First-principles data

| formula | space group | case | method | remark | shortest O–O bond length at peak stress among bonds present in the unstrained crystal [Å] | max. O-O interatomic distance at max. stress (zero-strain neighbor list) [Å] | d$_{min}$(Ce–O) at peak stress (neighbor pairs of the unstrained lattice) [Å] | largest separation of initially neighbouring cerium and oxygen atoms at the highest stress reached [Å] |
|---|---|---|---|---|---|---|---|---|
| cubic CeO$_2$ | Fm-3m, #225 | fluorite-type structure, in tension along [100], other stresses relaxed | DFT (r2SCAN) | run without spin, though a magnetic state lies lower at the highest stress; past the first instability in r2SCAN | 2.65 | 4.01 | 2.74 | 2.74 |